Formula  Symmetry  Method  Remark  Formation energy [eV per atom]  lab value
NiAu3Al8  Pm-3m, no. 221  r2SCAN  -  -0.49  -
Li4Sr3SnGeN6  Cm, no. 8  HSE06  -  -0.50  -
ScBi5Ga2O2  I4/mmm, no. 139  HSE06  -  -0.31  -
ZrS2  Fd-3m, no. 227  PBEsol  -  -1.59  ZrS2 (α, P-3m1): formation enthalpy -577.39 kJ/mol (298 K)
La2GaFeO6  R-3, no. 148  HSE06  not the ground state  -2.75  -
TaRh2Al3  P4/mmm, no. 123  HSE06  -  -0.99  -
PdSnIn2  Cmmm, no. 65  optB88-vdW  -  -0.13  -
Pt4SSe7  P3m1, no. 156  BEEF-vdW  doubtful: it relaxed to a cell whose proportions differ from the given one's by over 8%  -0.34  -
ZrAuCuZn  F-43m, no. 216  r2SCAN  -  -0.37  -
Be2CdZnSe4  P3m1, no. 156  GAM  -  -0.27  -
MgAgCu  P4/nmm, no. 129  AM05  -  -0.08  -
Zn2SnSe4  I-42m, no. 121  HSE06  -  -0.65  -